{"compound": "gaseous PMe2(NCO)", "system": "name: (isocyanato)dimethylphosphine", "method": "ωB97M-V without VV10//ωB97X-D3(BJ)", "remark": "not checked against measurements", "mean static electronic polarizability volume α′ [Å3]": 11.2}
{"compound": "vitreous Si3N4", "system": "reaction Si-N + H2S → Si-SH + H-N of one molecule with one Si-N bond, at one 1.74 Å bond picked as typical, with the attacked Si bonded to 4 N, and the leaving N to 3 Si at angles of 109° and 130° to the bond", "method": "r²SCAN+rVV10", "remark": "not checked against measurements; a learned potential made the glass; other bonds change too", "energy of the molecular precursor state relative to the gas-phase molecule plus the empty glass [eV]": 3.63}
{"compound": "a free-standing (100) film of 8 cation layers cut from tetragonal (P42/nmc) Hf0.5Zr0.5O2", "system": "indexed on a 3.6 × 3.6 × 5.2 Å cell, Hf and Zr in alternate planes, with 2 H2O taken up on each face per 37 Å² cell", "method": "r²SCAN on r²SCAN+rVV10 geometries", "remark": "not checked against measurements; sensitive to the arrangement of H", "magnitude of the vacuum-level offset between the two faces [eV]": 0.00}
{"compound": "α-cristobalite SiO2(101) with 4.9 single silanols per nm²", "system": "F atom (bonded to Si of the surface) of reacted F2 (split into F (on Si) and FHO (with OH from the slab, with no bond to the surface)), coverage 0.61 per nm²", "method": "PBEsol ΔSCF on r²SCAN+rVV10 geometries", "remark": "not checked against measurements; other products may be lower", "ΔBE(F 1s) vs. F bonded to F in F2(g) [eV]": -4.48}
{"compound": "Cu", "space_group": "Fm-3m", "system": "Si-P pair (Si on Cu's site and P on Cu's site), 108-site supercell", "method": "r²SCAN", "Si–P separation in the most stable configuration found [Å]": 3.70}
{"compound": "amorphous InGaZnO_x (In/Ga/Zn molar ratio 5/1/3)", "system": "O atom (neighbours Zn at 1.99 Å (which has 4 O), In at 2.13 Å (6 O), In at 2.21 Å (5 O), In at 2.31 Å (6 O)), defect-free, quenched sample 2, 1 eV broadening, energy scale calibrated to ZnO's measured peak", "method": "r²SCAN with half a core hole", "remark": "such values missed their lab check; a learned potential made the glass", "O K-edge XANES onset energy at σ = 0.25 Mb [eV]": 531.15, "E_centroid (O K-edge XAS, 528–548 eV) [eV]": 538.44, "1st peak energy in O K-XANES (of 2 peaks) [eV]": 533.6, "O K-edge absorption peak energy (2nd of 2 peaks) [eV]": 538.1}
{"compound": "Si(100)(2×1)-F, one F atop each dimer atom", "system": "etch step (*Si)2SiF2 + H(g) → (*Si)SiHF2 + *Si• (H• breaking the Si-Si back bond; once the site has reacted with 1 F2), 1.18 nm² cell", "method": "r²SCAN+rVV10", "ΔE_ZPE for the reaction, from isolated reactants to product [eV]": 0.21}
{"compound": "transition state of the gas-phase abstraction reaction between GaF3 and SiH3 to give GaF2 and SiH3F", "system": "doublet path", "method": "ωB97X-D3(BJ)", "magnitude of the imaginary vibrational frequency [cm⁻¹]": 97, "length of the additional Ga-Si bond between the two reactants [Å]": 2.59, "Mayer bond order of the extra gallium–silicon bond connecting the two reactant fragments": 0.48, "overall charge on the first reactant's atoms by Hirshfeld (stockholder) partitioning [e]": -0.17, "summed atomic spin populations Σρ_spin of the reactant 1 fragment": 0.50}
{"compound": "substitutional F at the O site in a-InGaZnO with In:Ga:Zn = 4:2:3", "system": "at an O site originally bonded to Ga at 1.88 Å, Zn at 2.05 Å, Zn at 2.06 Å, In at 2.41 Å", "method": "HSE", "remark": "a learned potential made the glass; not checked against measurements; one site in one model", "E_CBM - E(+1/-1) [eV]": -0.61}
{"compound": "amorphous Al2O3 with 7.2 OH per nm²", "system": "reaction CHO2* + H* → H2 + CO2* at a full inhibitor layer of HCOOH (bound by HCOOH + OH* → CHO2* + H2O; 4.5 per nm²), 1.11 nm² cell", "method": "transition-state theory on ωB97M-V//r²SCAN+rVV10", "remark": "r2SCAN+rVV10 missed its lab check on layers' densities and losses; a product that is written as adsorbed lies loose; one patch of a glass that a learned potential made; other bonds change too; the initial surface has a lower form; the loss may only thin the layer; the slab has a lower form; with estimated vibrations", "lg(r_net / s⁻¹) per site, competing pathways excluded, T = 150 °C": -14.2, "lg(r_net / s⁻¹) per site, competing pathways excluded, T = 250 °C": -8.9, "lg(r_net / s⁻¹) per site, competing pathways excluded, T = 350 °C": -5.3, "lg(r_net / s⁻¹) per site, competing pathways excluded, T = 450 °C": -2.7}
{"compound": "wurtzite CoO(0001) with 5.7 bridging OH per nm² (a model of cobalt's native oxide)", "system": "tetrakis(dimethylamido)hafnium adsorbed on a full inhibitor layer of acetylacetone (enol) (bound by Hacac + OH* → C5H7O2* + H2O; 2.8 per nm²), 1.40 nm² cell", "method": "transition-state theory on optB88-vdW//r²SCAN+rVV10", "remark": "not checked against measurements; this method nearly closes the oxide's gap; with estimated vibrations", "Arrhenius activation energy of molecular desorption at 250 °C [eV]": 0.82, "log10 of the rate constant for non-dissociative desorption in s⁻¹ at 150 °C": 9.3, "log10 of the rate constant for non-dissociative desorption in s⁻¹ at 250 °C": 11.2, "log10 of the rate constant for non-dissociative desorption in s⁻¹ at 350 °C": 12.4}
{"compound": "gas-phase dissociative ionization e⁻ + GaH2Et → GaH2 + C2H5⁺ + 2 e⁻", "method": "B2GP-PLYP-D3(BJ)//ωB97X-D3(BJ)", "remark": "not checked against measurements", "Eth (thermochemical, 0 K) [eV]": 11.08}